Computed values

Q: What does r²SCAN+SOC give for the Mo_Ta defect (site 2 of 3) in TiTa5C3 [R3] (1/20 substitution)?
A: The substitutional energy is 0.72 eV.

Q: What does r²SCAN give for a film, in (10-10) orientation, of TaCrGe (about 12 Å thick, orientation given in the ordered crystal's axes, with tungsten in place of the outermost tantalum) (remark: doubtful)?
A: The D(E) averaged from about 0.2 eV below to about 0.2 eV above E_F is 0.487 states/eV per atom, the degree of spin polarisation around E_F is -19.48 % and the maximum site-projected spin moment is 3.062 μ_B.

Q: What does vdW-DF2 give for the (001) facet of Cu3ZnAl2 [Imma] (12.5 Å thick film)?
A: The WF is 4.84 eV.

Q: What does r²SCAN give for Mg4AsSe2I [I-4]?
A: The volume per atom is 28.5 Å³ per atom.

Task: estimate the HSE06 result for MgPt4Ni2Pd2 [Imm2].
Answer: D(E) averaged from about 0.4 eV below to about 0.4 eV above E_F 0.395 states/eV per atom, degree of spin polarisation around E_F -14.21 % and maximum site-projected spin moment 1.448 μ_B

Task: estimate the GGA-PBEsol result for Cs4IrS2O2 [P-1].
Answer: volume per atom 28.9 Å³ per atom

Q: What does MS0 give for quadruple perovskite CaCu3Mn4O12 [Im-3] (remark: doubtful: the moment doesn't fit the electron count, so bands are partly filled on this k-mesh)?
A: The maximum site-projected spin moment is 2.656 μ_B.

Q: What does r²SCAN give for the B_Ga defect in InGaZnO4 [R3m] (1/4 substitution)?
A: The unit-cell parameter a is 3.238 angstrom, the c-axis lattice parameter is 26.13 angstrom, the mean dopant–neighbour distance over the 5 closest atoms is 1.766 angstrom and the atomic volume change ΔΩ/Ω_0 is -2.980 %.

Q: What does vdW-DF3-opt2 give for Tl2ZrF6 [P-3m1]?
A: The computed bandgap energy is 4.98 eV.

Task: estimate the HSE06 result for the (110) facet of HfTiAuCu [P4mm] (9.3 Å thick film).
Answer: D(E) averaged from about 0.2 eV below to about 0.2 eV above E_F 0.492 states/eV per atom

Task: estimate the HSE03 result for a two-dimensional structure of Hf4ZrSe8Te2 [Cm] (2L) (remark: doubtful: this k-mesh is coarse for a metal).
Answer: conduction band minimum below the vacuum level 4.95 eV

Task: estimate the HSE06 result for Rb2PdBr4Cl2 [I4/mmm].
Answer: computed smallest valence-to-conduction band gap at the same k-point 1.770 eV

When Sr2SiO4 (P21/c) is measured, the formation enthalpy is -2329 kJ/mol (monoclinic).
Task: estimate the AM05 result for β-Sr2SiO4 [P21/c] (remark: doubtful: it includes the strain energy of another functional's geometry).
Answer: E_form -3.18 eV/atom

Q: What does r²SCAN+SOC give for the (10-10) facet of Sc2AuAl3 [P6_3/mmc] (13.9 Å thick film)?
A: The WF is 3.61 eV.

Task: estimate the r²SCAN result for V3Cr5 [Cmmm].
Answer: unit-cell parameter a 5.752 angstrom, unit cell dimension b 8.148 angstrom and c-axis lattice parameter 4.068 angstrom

Task: estimate the r²SCAN result for the (100) surface of CsPb2F5 [I4/mmm] (7.1 Å film) (remark: doubtful: the cell's symmetry or starting geometry may have kept it from a lower structure).
Answer: conduction band minimum below the vacuum level 1.94 eV